We ran HISS on intermetallic BaCa3Pb8 (#155) and found that its theoretical band gap is 0.00 eV. We ran HSE06 on V4GaC2P (P-6m2) and found that its theoretical band gap is 0.00 eV. We ran r²SCAN on intermetallic ZrIrAuAl (#216) and found that its lowest ω_opt(Γ) (< 0 if imaginary) is 15.25 cm^-1. When intermetallic Pd2InSn (#123) (constrained to the Pd2InAl lattice) is calculated with HSE06, the theoretical band gap is 0.00 eV. When intermetallic CuAgZnIn (#216) is calculated with PBEsol+SOC, the theoretical band gap is 0.00 eV. We ran r²SCAN on magnesium selenide (#59) and found that its a-axis length is 4.220 Å, its unit-cell parameter b is 12.99 Å, its c lattice constant is 6.137 Å, its density is 3.058 g/cm3 and its mean nearest-neighbour distance is 2.558 Å. Measurements on MgSe (halite type, Fm-3m) find a density of 4.27 g/cm³. We ran PBEsol on BaZn2MgSi2O8 (#147) and found that its C33 is 178.4 GPa, its C44 is 59.42 GPa, its Poisson's ratio ν_H in the Hill approximation is 0.276, its v_L (polycrystal) is 6.526 km/s, its speed of sound (shear waves, polycrystal) is 3.630 km/s and its θ_D from elastic constants is 531.9 K. When V2BC (#38) is calculated with r²SCAN, the density is 6.052 g/cm3, the mean nearest-neighbour distance is 1.959 Å, the a-axis length is 2.868 Å, the unit-cell parameter b is 3.040 Å, the c lattice constant is 7.850 Å and the average V-site bond length (7 nearest neighbors) is 2.218 Å. We ran PBEsol on In3Ga2P4As (#44) and found that its v_L (polycrystal) is 4.995 km/s, its speed of sound (shear waves, polycrystal) is 2.778 km/s and its θ_D from elastic constants is 320.7 K. When intermetallic Rh2CdIn3 (#69) is calculated with mBEEF, the density of electronic states g(E) within roughly 0.2 eV on either side of the Fermi level is 0.429 states/eV per atom. When YAuSTe (#166) is calculated with r²SCAN (remark: without LO-TO splitting), the highest-frequency Γ mode without LO–TO splitting is 284 cm^-1. We ran mBEEF on the barium tin telluride BaSnTe2 (#166) and found that its theoretical minimum direct band gap is 1.611 eV. We ran rVV10 on the hafnium titanium selenide HfTiSe4 (#15) and found that its density of electronic states g(E) within roughly 0.4 eV on either side of the Fermi level is 0.307 states/eV per atom, its arithmetic mean of the Voigt and Reuss shear moduli is 22.40 GPa, its Hill-averaged Young's modulus is 55.74 GPa, its maximum phonon frequency at Γ (simulation cell) is 254.6 cm^-1 and its Poisson's ratio ν_H in the Hill approximation is 0.244. When the sodium silver carbide NaAgC2 (#123) is calculated with PBEsol, the cell volume per atom is 18.2 Å^3/atom. We ran r²SCAN on Ga5N2As3 (#44) (constrained to the Ga5N2P3 lattice) (remark: without LO-TO splitting) and found that its highest-frequency Γ mode without LO–TO splitting is 605 cm^-1. We ran LDA on Y2B (R-3m) and found that its lowest ω_opt(Γ) (< 0 if imaginary) is 112.8 cm^-1.